Simulation summary

cubic CoSi<sub>2</sub> (Fm-3m), germanium atoms randomly occupying silicon lattice sites, 5.8 per 100 lattice sites, or 9% of the Si sites by GGA-PBEsol => typical nearest-neighbor distance d(Ge–Ge) 3.76 angstrom, typical nearest-neighbor distance from Ge to Co 2.33 angstrom, typical nearest-neighbor distance from Ge to Si 2.67 angstrom, typical nearest-neighbor distance d(Co–Co) 3.73 angstrom, typical nearest-neighbor distance from Co to Si 2.29 angstrom, typical nearest-neighbor distance d(Si–Si) 2.64 angstrom